- Sc3GeC in Pm-3m: DFT-LDA D(E) averaged from about 0.4 eV below to about 0.4 eV above E_F 0.458 states/eV per atom
- Co3NiTe4O4 in I4mm, tetragonal: GGA-PBEsol D(E) averaged from about 0.4 eV below to about 0.4 eV above E_F 0.688 states/eV per atom, spin polarisation of the electronic states near the Fermi level 1.19 %, max. Γ phonon freq. (computed cell) 606.5 cm^-1, highest spin magnetic moment among all atomic sites 0.802 μ_B